Computed values

Compound	Symmetry	Theory	Remark	E_mix (ref. WMoTe4 and WZrTe4, both Pmn21) [meV/atom]
W2ZrMoTe8	No. 6	LDA	doubtful: it includes the strain energy of another functional's geometry	7.959